Relaxed structures from a DFT study of these cases:
- an As vacancy with added H near the interface of Al2O3 on In-terminated InAs(001)
- an As vacancy near the interface of Al2O3 on In-terminated InAs(001)

They can include metastable forms and reference structures, such as a clean host or a free molecule. Learned potentials proposed many of the starting structures, and made any amorphous part.

A periodic cell (Al62As39H3In48O104, charge -2), relaxed in r2SCAN:
256
Lattice="12.2171 0 0 0 12.2171 0 -0.1269 -0.2775 28.9809" pbc="T T T"
In 3.275 5.452 0.032
In 2.645 0.153 0.322
In 6.246 8.778 0.484
In 11.836 9.026 0.457
In 6.121 3.007 0.648
In 8.895 6.164 0.573
In 9.162 11.847 0.636
As 1.334 4.218 1.437
As 4.402 7.339 1.653
As 1.369 10.569 1.76
As 10.663 1.365 1.889
As 4.348 1.49 1.856
As 7.345 10.609 1.995
As 7.506 4.605 2.144
As 10.555 7.458 2.1
In 2.924 8.975 3.221
In 2.79 3.011 3.336
In 0.011 5.828 3.252
In 9.101 2.942 3.413
In 12.175 12.077 3.442
In 5.85 6.064 3.518
In 8.984 9.068 3.464
In 5.836 12.165 3.459
As 1.436 7.452 4.82
As 1.416 1.431 4.949
As 7.486 1.427 4.902
As 10.668 4.434 4.909
As 4.331 4.462 4.943
As 4.381 10.504 4.878
As 10.571 10.579 4.939
As 7.459 7.558 4.978
In 9.054 5.974 6.397
In 12.098 8.967 6.412
In 2.927 12.079 6.449
In 5.923 2.938 6.451
In 12.086 2.9 6.522
In 2.875 6.002 6.521
In 5.965 9.089 6.498
In 9.021 12.112 6.464
As 7.492 4.474 7.915
As 1.39 10.547 7.934
As 4.408 1.404 8
As 10.529 1.399 8.014
As 1.376 4.438 8.046
As 4.473 7.514 7.988
As 10.571 7.454 7.974
As 7.498 10.605 8.014
In 8.971 2.963 9.513
In 5.976 5.953 9.533
In 9.058 9.03 9.504
In 2.979 9.091 9.482
In 12.117 12.081 9.518
In 5.98 -0.063 9.561
In 2.863 2.895 9.632
In 12.008 5.884 9.611
As 1.485 7.459 10.888
As 7.518 7.5 11.015
As 10.574 10.57 11.009
As 7.493 1.459 11.073
As 4.53 4.364 11.081
As 4.426 10.653 11.067
As 1.161 1.509 11.162
As 10.447 4.373 11.165
In -0.001 9.012 12.362
In 2.882 0.079 12.518
In 2.909 5.906 12.489
In 6.059 9.11 12.522
In 9.347 0.224 12.574
In 8.871 5.899 12.672
In 6.118 2.964 12.789
In 11.275 2.477 12.973
As 10.817 7.377 13.799
As 1.283 4.302 13.895
As 4.4 7.54 13.917
As 7.7 10.724 13.871
As 1.431 10.597 13.964
As 4.425 1.418 14.186
As 7.64 4.359 14.454
In 9.376 9.125 15.061
In 3.133 3.344 15.446
In 0.092 5.995 15.484
In 5.815 5.952 15.513
In 2.99 9.195 15.506
In 6.008 11.957 15.541
H 10.822 0.374 15.688
H 8.334 7.758 15.662
O 7.341 1.291 15.794
In 10.449 3.014 15.868
In 12.127 11.455 15.87
O 11.228 9.603 16.247
O 4.768 10.14 16.158
O 4.004 5.048 16.427
O 10.995 4.983 16.781
O 6.452 7.513 16.858
O 1.408 6.781 17.011
Al 5.247 8.743 17.153
O 2.385 2.707 17.332
O 3.815 7.741 17.252
O 8.7 9.697 17.318
O 1.312 0.117 17.356
O 9.044 2.657 17.414
Al 7.383 1.42 17.51
Al 3.075 6.129 17.5
Al 8.067 7.971 17.484
O 1.82 9.701 17.545
O 9.849 7.562 17.585
O 6.018 0.212 17.772
O 11.5 2.013 17.8
O 8.232 5.294 17.809
Al 9.883 5.846 17.798
Al 10.662 9.149 17.833
Al 0.98 1.742 17.941
Al 1.33 8.148 18.161
O 8.685 0.471 18.393
O 5.977 9.659 18.441
Al 8.833 10.981 18.5
Al 1.986 11.167 18.497
O 6.753 2.813 18.578
Al 8.263 3.742 18.557
O 10.603 10.756 18.724
Al 9.993 1.735 18.759
Al 5.315 11.248 18.769
Al 2.924 3.256 18.936
O 2.614 4.997 18.94
O 11.978 8.491 18.942
O 7.636 7.697 19.245
O 3.607 11.233 19.209
O 5.498 5.216 19.271
O 2.333 7.499 19.456
O 1.601 2.23 19.598
O 10.019 5.787 19.552
Al 5.782 3.607 19.827
Al 6.37 6.57 19.796
O 9.172 2.973 19.918
O 8.227 10.185 19.893
O 0.878 11.608 19.909
O 4.241 2.712 20.009
Al 6.711 9.199 20.084
Al 11.283 11.506 20.161
O 10.66 0.932 20.317
O 5.297 7.946 20.256
Al 1.96 5.833 20.426
O 0.21 6.229 20.439
O 5.811 10.947 20.531
O 11.524 3.412 20.581
Al 11.704 7.913 20.617
Al 3.591 8.004 20.595
Al 11.143 5.066 20.66
Al 9.066 6.617 20.846
Al 0.867 2.886 21.049
O 9.942 8.131 21.004
O 7.429 6.112 21.177
Al 4.137 10.954 21.21
O 3.058 9.533 21.303
Al 10.077 2.367 21.432
O 6.581 3.674 21.384
Al 8.985 9.743 21.424
Al 1.529 0.073 21.454
O 3.271 0.302 21.495
O 3.198 6.541 21.504
O 10.657 10.523 21.51
Al 4.284 1.807 21.632
O 1.742 4.32 21.561
O 5.963 1.182 21.794
O 7.4 8.817 21.855
O 10.054 5.486 21.983
O 0.377 8.389 22.003
O 0.817 1.512 22.134
O 8.29 11.169 22.299
Al 6.569 11.759 22.279
O 8.699 1.614 22.425
O 0.839 11.031 22.411
Al 7.126 2.464 22.544
Al 7.01 5.188 22.625
Al 1.765 9.474 22.615
O 5.058 10.978 22.804
O 3.69 2.826 22.891
O 10.932 3.012 23.016
Al 4.066 6.419 23.005
O 5.283 5.135 23.07
Al 11.459 10.805 23.095
O 4.913 7.882 23.226
Al 6.619 8.179 23.325
O 10.864 0.259 23.435
O 8.056 3.983 23.386
Al 1.645 4.583 23.377
O 0.256 5.638 23.43
Al 8.979 0.141 23.47
Al 10.724 5.045 23.61
Al 12.053 1.726 23.676
Al 0.151 7.518 23.823
O 1.885 8.199 23.826
O 7.35 6.6 23.855
O 2.691 10.482 23.865
O 7.069 0.076 24.014
Al 4.744 3.682 23.954
O 6.152 2.585 24.124
O 2.919 5.615 24.111
O 11.606 9.457 24.215
O 1.082 3.174 24.291
O 10.604 6.807 24.268
Al 4.16 11.264 24.26
O 6.644 9.177 24.835
O 4.45 0.583 25.036
O 9.108 11.339 24.959
Al 8.308 3.582 25.07
O 9.983 4.276 25.225
Al 2.576 9.2 25.174
O 0.574 0.923 25.266
Al 6.383 1.17 25.314
Al 7.475 10.681 25.364
O 4.465 4.406 25.584
Al 7.264 6.336 25.64
O 0.476 7.624 25.721
O 4.336 10.152 25.654
O 8.131 1.974 25.819
Al 3.613 6.03 25.798
Al 1.299 2.474 25.891
O 3.496 7.838 25.878
Al 10.387 6.907 25.984
Al 5.189 8.497 25.991
Al 11.984 9.303 25.969
O 7.205 4.572 26.091
O 5.656 6.788 26.168
O 1.426 10.163 26.215
O 8.664 7.066 26.399
O 6.479 11.781 26.388
O 11.379 10.923 26.524
Al 0.656 11.807 26.475
Al 4.052 1.28 26.614
Al 9.685 11.113 26.618
O 5.59 2.149 26.717
O 2.735 2.299 26.761
Al 5.641 3.919 26.77
Al 10.862 4.07 26.778
O 8.34 9.957 26.811
O 11.42 5.735 26.935
O 10.653 8.427 26.882
O 0.152 3.186 26.988
O 2.375 5.689 27.073
Al 0.804 6.609 27.137
Al 5.116 10.925 27.077
Al 8.662 1.776 27.543
O 5.495 9.309 27.641
O 3.973 -0.142 27.723
O 9.43 0.207 27.711
Al 8.984 8.576 27.664
O 10.005 2.903 27.786
O 0.903 0.421 28.039
H 9.217 5.097 28.105
O 5.034 4.266 28.391
O 0.858 7.519 28.58
O 7.529 1.691 28.832
In 11.888 2.106 28.799
O 7.921 7.711 28.835
O 9.915 9.764 28.874

A periodic cell (Al62As39H3In48O104, charge -1, net moment 1 μB), relaxed in r2SCAN:
256
Lattice="12.2171 0 0 0 12.2171 0 -0.1269 -0.2775 28.9809" pbc="T T T"
In 3.279 5.45 0.032
In 2.646 0.154 0.32
In 11.833 9.031 0.443
In 6.249 8.781 0.489
In 6.128 2.997 0.639
In 8.896 6.164 0.57
In 9.153 11.86 0.629
As 1.336 4.22 1.441
As 4.404 7.341 1.658
As 1.369 10.569 1.757
As 10.663 1.371 1.892
As 4.352 1.491 1.856
As 7.349 10.613 1.999
As 7.507 4.602 2.14
As 10.559 7.461 2.094
In 0.02 5.838 3.243
In 2.927 8.982 3.216
In 2.801 3.019 3.331
In 9.107 2.952 3.411
In 12.182 12.084 3.433
In 5.858 6.066 3.512
In 8.992 9.072 3.454
In 5.838 12.169 3.456
As 1.438 7.463 4.824
As 1.428 1.437 4.947
As 7.487 1.435 4.903
As 10.673 4.449 4.91
As 4.341 4.467 4.947
As 4.384 10.51 4.884
As 10.575 10.588 4.933
As 7.465 7.565 4.975
In 9.06 5.988 6.39
In 12.105 8.988 6.402
In 2.937 12.091 6.447
In 9.02 12.117 6.448
In 5.931 2.946 6.45
In 12.102 2.915 6.504
In 2.887 6.015 6.511
In 5.971 9.094 6.491
As 7.506 4.481 7.919
As 1.395 10.566 7.94
As 4.415 1.417 8.017
As 10.539 1.408 7.992
As 1.386 4.452 8.044
As 4.482 7.522 7.992
As 10.572 7.482 7.971
As 7.503 10.616 8.017
In 9.012 2.975 9.491
In 5.984 5.953 9.525
In 9.047 9.036 9.504
In 2.992 9.11 9.47
In 12.11 12.107 9.499
In 5.986 -0.062 9.563
In 2.873 2.924 9.632
In 12.021 5.917 9.58
As 1.491 7.484 10.875
As 7.515 7.505 11.021
As 10.61 10.571 11.01
As 7.502 1.507 11.066
As 4.557 4.359 11.095
As 10.462 4.413 11.142
As 4.429 10.664 11.078
As 1.173 1.503 11.168
In 2.942 5.942 12.443
In 0.034 9.021 12.387
In 2.883 0.069 12.541
In 9.197 0.082 12.509
In 6.026 9.082 12.523
In 8.878 5.913 12.668
In 6.135 2.963 12.832
In 11.541 2.716 12.96
As 10.826 7.382 13.788
As 1.356 4.381 13.934
As 4.401 7.523 13.94
As 7.652 10.662 13.92
As 1.439 10.6 13.995
As 4.426 1.42 14.195
As 7.67 4.374 14.467
In 9.38 9.097 15.085
In 3.163 3.336 15.479
In 0.081 6.03 15.5
In 2.984 9.179 15.537
In 5.825 5.944 15.551
In 5.98 11.95 15.567
H 10.797 0.348 15.673
H 8.345 7.719 15.667
O 7.322 1.285 15.787
In 10.353 3.005 15.822
In 12.113 11.447 15.896
O 4.768 10.134 16.155
O 11.233 9.583 16.253
O 4.006 5.052 16.447
O 10.958 4.954 16.721
O 6.456 7.516 16.864
O 1.403 6.784 17.019
O 3.819 7.745 17.237
Al 5.255 8.747 17.161
O 2.372 2.701 17.332
O 8.709 9.673 17.323
O 1.293 0.114 17.362
O 9.017 2.652 17.397
Al 7.368 1.416 17.507
Al 3.074 6.136 17.528
Al 8.076 7.945 17.498
O 1.817 9.7 17.549
O 9.864 7.54 17.582
O 11.476 2.018 17.748
O 6.002 0.212 17.773
O 8.224 5.287 17.786
Al 9.881 5.821 17.784
Al 10.662 9.138 17.844
Al 0.956 1.745 17.934
Al 1.326 8.15 18.175
O 8.679 0.462 18.371
O 5.986 9.666 18.442
Al 8.832 10.972 18.497
Al 1.981 11.169 18.505
O 6.737 2.811 18.571
Al 8.245 3.74 18.554
Al 9.985 1.728 18.742
O 10.604 10.753 18.718
Al 5.311 11.249 18.784
Al 2.908 3.245 18.944
O 2.604 4.986 18.943
O 11.979 8.493 18.954
O 3.603 11.233 19.206
O 5.496 5.214 19.266
O 7.64 7.683 19.252
O 2.352 7.483 19.44
O 10.01 5.762 19.539
O 1.576 2.225 19.589
Al 5.769 3.602 19.83
Al 6.363 6.565 19.808
O 9.162 2.96 19.898
O 8.226 10.181 19.891
O 0.874 11.6 19.914
O 4.228 2.707 20.012
Al 6.709 9.198 20.091
O 5.294 7.946 20.246
Al 11.28 11.5 20.161
O 10.659 0.929 20.294
Al 1.954 5.821 20.431
O 0.206 6.228 20.428
O 5.805 10.942 20.537
O 11.512 3.408 20.562
Al 11.7 7.911 20.627
Al 3.591 7.997 20.605
Al 11.14 5.063 20.657
Al 9.059 6.611 20.834
Al 0.849 2.878 21.049
O 9.938 8.124 20.993
O 7.425 6.105 21.181
Al 4.135 10.947 21.228
O 3.052 9.528 21.303
Al 10.07 2.362 21.421
O 6.577 3.67 21.38
Al 8.982 9.739 21.426
Al 1.526 0.064 21.462
O 3.267 0.295 21.5
O 3.189 6.533 21.506
O 10.654 10.518 21.509
Al 4.277 1.802 21.64
O 1.73 4.311 21.557
O 5.957 1.179 21.794
O 7.398 8.812 21.854
O 10.052 5.488 21.976
O 0.379 8.381 22.007
O 0.81 1.505 22.131
O 8.286 11.165 22.298
Al 6.568 11.76 22.286
O 8.695 1.61 22.413
O 0.834 11.023 22.418
Al 7.122 2.462 22.543
Al 7.007 5.188 22.632
Al 1.763 9.469 22.622
O 5.061 10.974 22.814
O 3.682 2.826 22.895
O 10.932 3.009 22.999
Al 4.061 6.414 23.006
O 5.279 5.132 23.069
Al 11.453 10.801 23.1
O 4.91 7.879 23.2
Al 6.614 8.178 23.326
O 10.859 0.257 23.431
O 8.055 3.98 23.384
Al 1.64 4.576 23.377
O 0.252 5.635 23.424
Al 8.975 0.14 23.469
Al 10.72 5.046 23.607
Al 12.048 1.723 23.675
Al 0.15 7.512 23.827
O 1.883 8.197 23.834
O 7.346 6.6 23.859
O 2.696 10.478 23.864
O 7.072 0.084 24.012
Al 4.739 3.681 23.957
O 6.149 2.585 24.124
O 2.913 5.609 24.111
O 11.602 9.451 24.217
O 1.072 3.169 24.29
O 10.601 6.802 24.271
Al 4.161 11.263 24.268
O 6.637 9.175 24.836
O 4.452 0.584 25.04
O 9.106 11.335 24.955
Al 8.308 3.581 25.07
O 9.987 4.268 25.22
Al 2.581 9.2 25.177
O 0.572 0.918 25.264
Al 6.383 1.171 25.315
Al 7.475 10.676 25.367
O 4.465 4.409 25.586
Al 7.268 6.339 25.645
O 0.468 7.616 25.725
O 4.332 10.151 25.663
O 8.13 1.974 25.82
Al 3.605 6.026 25.799
Al 1.296 2.469 25.89
O 3.5 7.833 25.875
Al 10.393 6.909 25.989
Al 5.191 8.496 26.005
Al 11.985 9.3 25.97
O 7.208 4.573 26.091
O 5.664 6.791 26.181
O 1.427 10.158 26.215
O 8.669 7.07 26.403
O 6.48 11.78 26.386
O 11.38 10.919 26.523
Al 0.656 11.804 26.474
Al 4.053 1.284 26.616
Al 9.686 11.114 26.613
O 5.593 2.152 26.722
O 2.734 2.3 26.759
Al 5.643 3.924 26.771
Al 10.862 4.066 26.775
O 8.342 9.958 26.813
O 11.417 5.73 26.942
O 10.659 8.426 26.896
O 0.149 3.18 26.989
O 2.373 5.686 27.078
Al 0.8 6.604 27.143
Al 5.117 10.929 27.082
Al 8.663 1.775 27.541
O 5.495 9.313 27.65
O 3.977 -0.136 27.728
O 9.441 0.21 27.706
Al 8.984 8.578 27.668
O 10.001 2.907 27.788
O 0.902 0.418 28.04
H 9.205 5.093 28.103
O 5.037 4.265 28.395
O 0.86 7.516 28.586
O 7.538 1.668 28.839
In 11.88 2.099 28.792
O 7.923 7.713 28.841
O 9.91 9.771 28.881

A periodic cell (Al62As39H3In48O104, charge +3, net moment 1 μB), relaxed in r2SCAN:
256
Lattice="12.2171 0 0 0 12.2171 0 -0.1269 -0.2775 28.9809" pbc="T T T"
In 3.304 5.437 0.024
O 10.14 10.056 0.051
In 2.725 0.203 0.33
In 6.314 8.748 0.536
In 11.947 9.035 0.497
In 6.186 2.993 0.608
In 8.954 6.141 0.55
In 9.219 11.883 0.622
As 1.389 4.184 1.435
As 4.445 7.313 1.644
As 1.474 10.586 1.757
As 10.741 1.355 1.904
As 4.428 1.503 1.875
As 7.419 10.62 1.996
As 7.562 4.58 2.123
As 10.638 7.412 2.076
In 0.084 5.795 3.216
In 2.998 8.962 3.181
In 2.855 3.008 3.328
In 9.169 2.943 3.367
In 9.061 9.05 3.393
In 0.042 12.063 3.422
In 5.908 12.154 3.435
In 5.904 6.032 3.478
As 1.506 7.433 4.779
As 4.455 10.478 4.846
As 7.572 1.416 4.867
As 4.402 4.446 4.942
As 10.718 4.428 4.888
As 7.509 7.549 4.933
As 10.644 10.561 4.9
As 1.493 1.412 4.954
In 9.1 5.973 6.317
In 12.18 8.954 6.319
In 6.021 2.923 6.375
In 5.997 9.048 6.449
In 3.023 12.044 6.39
In 9.087 12.089 6.386
In 12.128 2.882 6.454
In 2.951 6.013 6.46
As 4.568 1.335 7.944
As 7.529 4.492 7.884
As 10.599 7.495 7.89
As 1.527 10.464 7.883
As 10.57 1.385 7.978
As 1.428 4.439 7.964
As 4.497 7.512 8.013
As 7.553 10.577 7.95
In -0.038 11.985 9.3
In 2.999 2.882 9.377
In 9.001 2.971 9.415
In 12.09 5.968 9.423
In 9.047 8.996 9.415
In 6.02 5.957 9.489
In 6.096 12.08 9.531
In 3.044 9.068 9.554
As 1.433 1.335 10.875
As 1.412 7.482 10.937
As 10.68 10.499 10.888
As 4.488 4.343 10.984
As 10.511 4.49 10.991
As 7.545 7.492 11.028
As 7.592 1.448 11.094
As 4.604 10.593 11.153
In 9.749 0.356 12.143
In 11.961 2.751 12.325
In 2.847 5.847 12.38
In 2.932 -0.073 12.482
In 12.097 8.939 12.476
In 5.985 2.924 12.628
In 9.032 5.98 12.591
In 6.094 8.968 12.668
As 4.358 7.381 13.877
H 7.371 9.636 13.928
As 1.498 10.473 13.94
As 1.206 4.376 13.954
As 10.496 7.59 14.105
As 4.236 1.499 14.186
As 7.432 4.479 14.222
As 9.866 0.156 14.727
In 9.201 9.764 15.112
In 8.464 2.325 15.275
In 2.955 8.975 15.521
In 2.999 3.386 15.586
In 12.14 5.989 15.576
In 5.654 5.976 15.69
In -0.067 11.469 15.704
In 5.218 -0.079 16.017
O 4.766 10.092 16.015
O 6.901 1.189 16.066
O 11.153 9.722 16.266
O 3.949 4.995 16.584
O 6.65 7.706 16.58
O 1.448 6.785 16.909
O 11.027 4.988 16.961
O 4.014 7.623 17.092
Al 5.322 8.79 17.09
O 8.371 9.778 17.177
O 8.818 2.587 17.316
O 0.898 0.106 17.4
O 2.342 2.589 17.418
H 11.277 3.201 17.383
O 1.721 9.632 17.427
O 9.701 7.637 17.483
O 11.418 2.257 17.676
O 8.139 5.279 17.722
Al 3.056 6.151 17.687
Al 7.98 8.062 17.654
Al 7.121 1.29 17.821
Al 9.785 5.867 17.763
Al 10.733 9.1 17.821
Al 0.881 1.751 18.03
O 5.827 0.111 18.094
Al 1.295 8.088 18.108
O 8.586 0.405 18.382
Al 1.773 11.119 18.396
Al 8.112 3.733 18.482
O 5.758 9.616 18.547
Al 8.687 10.908 18.503
Al 9.855 1.732 18.614
O 6.634 2.767 18.711
O 10.435 10.611 18.747
O 3.376 11.431 18.805
O 11.972 8.413 18.917
O 2.563 4.866 19.019
Al 2.844 3.119 19.078
Al 5.023 11.149 19.085
O 2.5 7.385 19.177
O 7.508 7.656 19.294
O 5.511 5.111 19.422
O 9.945 5.881 19.503
O 1.46 2.146 19.679
O 9.114 2.957 19.755
O 8.051 10.152 19.905
O 0.797 11.42 19.918
Al 6.335 6.481 19.964
O 10.671 0.911 20.063
O 4.182 2.621 20.131
Al 5.748 3.522 20.068
Al 11.214 11.446 20.115
O 11.486 3.44 20.25
Al 6.552 9.137 20.208
O 0.222 6.207 20.328
O 5.244 7.819 20.337
Al 11.122 5.067 20.517
Al 1.875 5.591 20.513
Al 3.533 7.888 20.513
Al 11.632 7.832 20.602
O 5.528 10.678 20.78
Al 9.054 6.616 20.883
O 9.881 8.167 20.944
Al 10.103 2.349 21.208
Al 0.58 2.747 21.221
O 2.965 9.386 21.233
O 7.449 6.095 21.286
Al 1.629 -0.17 21.42
Al 8.924 9.735 21.427
O 3.039 6.503 21.479
O 10.623 10.529 21.507
O 3.387 -0.024 21.584
O 5.953 1.07 21.624
O 6.714 3.591 21.553
O 1.572 4.201 21.648
Al 4.223 1.588 21.668
O 10.154 5.574 21.895
O 7.36 8.807 21.938
O 0.294 8.266 22.001
Al 4.128 10.538 22.009
O 1.055 1.284 22.14
O 8.84 1.71 22.313
O 8.302 11.203 22.289
Al 6.621 11.757 22.28
O 11.326 2.687 22.518
Al 1.683 9.29 22.533
O 0.882 10.875 22.491
Al 7.108 2.18 22.567
Al 7.056 5.16 22.749
O 3.878 2.657 22.959
O 5.24 5.174 22.954
Al 3.987 6.418 22.961
O 4.812 7.934 23.088
Al 11.453 10.724 23.1
O 5.424 10.913 23.21
Al 9.027 0.207 23.433
Al 1.411 4.585 23.423
Al 6.519 8.163 23.4
O 10.899 0.169 23.508
O 8.512 4.434 23.501
O 0.046 5.643 23.52
Al 0.01 1.539 23.619
O 3.079 10.359 23.613
Al 10.343 5.228 23.671
O 7.202 0.621 23.754
Al 4.812 3.732 23.912
Al 0.016 7.491 23.859
O 1.811 8.21 23.878
O 2.8 5.568 24.041
O 7.19 6.623 24.003
O 6.424 2.914 24.141
O 11.53 9.363 24.208
O 1.03 3.105 24.281
O 10.41 6.897 24.344
Al 4.312 11.31 24.483
O 8.949 11.333 24.922
O 4.536 0.706 25.037
O 6.58 9.07 24.987
Al 8.346 3.644 25.085
Al 2.711 9.167 25.101
O 0.741 0.837 25.221
O 10.121 4.148 25.249
Al 6.53 1.298 25.322
O 4.543 4.553 25.526
Al 7.515 10.455 25.546
Al 3.401 5.938 25.721
O 0.361 7.53 25.727
Al 7.345 6.431 25.81
O 3.623 7.734 25.764
O 4.232 10.162 25.821
O 8.217 2.02 25.859
Al 1.339 2.433 25.879
Al 12.015 9.288 25.949
O 1.473 10.127 26.041
O 7.3 4.644 26.149
Al 10.471 6.965 26.095
Al 5.237 8.432 26.235
O 6.477 11.742 26.197
O 11.42 10.942 26.416
Al 0.739 11.764 26.442
O 8.767 7.152 26.531
Al 9.736 11.21 26.531
Al 4.141 1.42 26.615
O 5.884 6.871 26.626
O 5.686 2.279 26.667
O 2.811 2.425 26.707
Al 10.93 4.028 26.809
Al 5.7 4.078 26.769
O 8.471 9.995 26.937
O 0.19 3.1 26.997
O 10.77 8.475 27.022
O 2.299 5.639 27.059
O 11.403 5.71 27.054
Al 5.153 11.002 27.14
Al 0.769 6.583 27.196
Al 8.743 1.814 27.582
O 4.089 0.012 27.742
O 9.55 0.252 27.686
Al 9.117 8.621 27.825
O 5.554 9.423 27.751
O 10.06 2.941 27.896
O 1 0.38 27.997
H 9.078 5.05 28.063
O 5.039 4.257 28.395
O 0.972 7.554 28.579
O 7.558 1.586 28.814
In 11.936 2.056 28.803
O 8.036 7.764 28.976
